Calculated properties

We ran PBEsol ΔSCF on r²SCAN+rVV10 geometries on a C atom (in C2H5Cl2HfO2; bonded to 2 H, O and C; one of 2 alike) of the adsorbed product of the step O-HfCl3* + glycol → O-HfCl2(OCH2CH2OH)* + HCl (earlier: HfCl4 binds at O-H and loses Cl as HCl) on (101) surface of α-cristobalite SiO2 with a single-silanol density of 4.9 nm⁻² (adsorbed at a surface density of 0.61 × 10¹⁴ per cm²) (remark: not checked against measurements; the product may have lower forms) and found that its core-level C 1s binding-energy shift (relative to C bonded to 2 H, O and C in gaseous glycol) is 0.19 eV.